First-principles data

TASK on r2SCAN geometries predicts that In-substituted SiGe (F-43m, 0.926% In occupancy on the Si site, 2.2×10²⁰ cm⁻³) (long-range-ordered alloy, regularly spaced neutral dopants, constrained to the pristine r2SCAN cell, no SO coupling) (remark: not checked against measurements) has an energy difference between the valence band edge and the Fermi level (Ev − EF) of 0.140 eV and an EC − EF of 1.193 eV.
RPBE//r2SCAN+rVV10 predicts that the reaction SiCl4 → SiCl3* + Cl* (dissociative adsorption) on bare Mo(110) (1.12 nm² cell) (remark: r2SCAN+rVV10 missed its lab check on barriers) has an energy barrier measured from the adsorbed state of 0.12 eV, an ETS − E(separated reactants) of 0.66 eV and an overall kinetic barrier (largest cumulative energy climb between any state and a later one) of 0.66 eV.
r2SCAN on HSE06 geometries gives a Sn atom occupying a Ti lattice site (SnTi) in anatase TiO₂ (charge +1, spin 1/2, about C2v symmetry, nucleus: O with 2 Ti at 2.13 Å and 1 Sn at 2.19 Å, with the most spin) a ¹⁷O NQCC of -11.8 MHz and a spin density integrated over the atom's Voronoi cell of 0.791 electrons.
RPBE//rev-vdW-DF2 predicts that the reaction Ir(EtCp)(cod)* + H* → Ir(cod)* + EtCpH* on Al/Ir-terminated IrAl(110) (EtCpH: 1-ethylcyclopentadiene, cod: 1,5-cyclooctadiene) (remark: the path may rise further; a lower path, on which other bonds change too, may exist; only an estimate, as no saddle converged) has an activation barrier with respect to the separately adsorbed reactants of 2.10 eV.
HSE06-D3(BJ)//r2SCAN+rVV10 gives the reaction N-H* + SiMe3Cl → N-SiMe3* + HCl (first ligand exchange) on β-Si₃N₄(0001) terminated with 6.0 NH₂ and 6.0 NH groups per nm² (1.50 nm² surface cell) (remark: not checked against measurements) an adsorption energy before reaction, E(adsorbed) − E(separated) of -0.52 eV, a reaction energy ΔE, separated reactants → separated products of 0.20 eV, an energy of reaction from isolated reactants to adsorbed products, before any product desorbs of 0.03 eV and an E_des of the gaseous product of 0.16 eV.
rev-vdW-DF2 on r2SCAN+rVV10 geometries gives one molybdenum atom on an unsupported, defect-free monolayer of GaSe (remark: the same calculation in r2SCAN+rVV10 missed its lab check; the top is a crossing of two electronic states) a transition-state energy relative to the isolated atom, for passage through the sheet of -0.66 eV.
a mean-field microkinetic model on r2SCAN+rVV10//rev-vdW-DF2 (worse than guessing on published processes) gives thermal Ru ALD on Ru(10-15) using sequential pulses of Ru(acac)2(CO)₂, O₃ and H₂ (doses: 10 Pa for 2 s then 100 Pa for 10 s then 100 Pa for 10 s, with 5 s purges, acac: acetylacetonate) (remark: this model missed its lab check; every site acts as a step edge in the model; the precursor already loosens a ligand as it lands; the model has no sink for the precursor's carbon, so any that stays limits growth) an ALD window lower temperature limit, 50–400 °C scan of 75 °C.
r2SCAN+rVV10 gives antipolar orthorhombic (Pbca) ZrO2 with Cd on 6.25% of the cation sites and compensating vacancies on 3.12% of the O sites (stress-free, one quasi-random Zr30Cd2O62 cell) a volume per cation site of 33.90 Å3.
r2SCAN+rVV10 gives the reaction SiCl3CH3(g) → SiCl2CH3* + Cl* (dissociative adsorption) at two neighbouring top atoms (bare Si and bare Si) on 4H-polytype SiC(0001) otherwise covered by H (0.98 nm² surface cell) (remark: its electronic state is in doubt) a ZPE(TS) − ZPE(separated reactants) of 0.01 eV and a zero-point vibrational contribution to the energy of reaction, with the separated reactants as the zero of energy and the product as the final state of 0.06 eV.
HSE06 ΔSCF on r2SCAN geometries predicts that a complex of a F atom occupying an O lattice site and a F atom occupying an O lattice site (FO–FO) in sapphire (Al₂O₃) (charge -2, atom: Al with 3 O at 1.94 to 2.15 Å, 1.2 Å from the defect) (remark: such values missed their lab check, which had only other elements) has a ΔEB(Al 2p) relative to the perfect crystal of -2.08 eV.
binary-encounter-Bethe (BEB) theory on Hartree-Fock orbitals with an ωB97M-V threshold gives gaseous CH2SH (name: sulfanylmethyl radical) (remark: not checked against measurements) a total electron-impact ionization cross section at 8 eV of 0.0543 Å², a total electron-impact ionization cross section at 10 eV of 0.340 Å², a total electron-impact ionization cross section at 12 eV of 0.705 Å², a total electron-impact ionization cross section at 15 eV of 1.47 Å², a total electron-impact ionization cross section at 20 eV of 2.99 Å² and a total electron-impact ionization cross section at 30 eV of 5.05 Å².
r2SCAN-D4/SMD//B3LYP-D4 with no outer waters gives the aqueous conversion of [La(NH3)(H2O)7]³⁺ (square antiprismatic, singlet) to [La(NH3)(H2O)8]³⁺ (tricapped trigonal prismatic, singlet) (H₂O(l) used to balance the equation) (remark: not checked against measurements) a ΔG⦵ at 25 °C of 0.8 kJ mol⁻¹.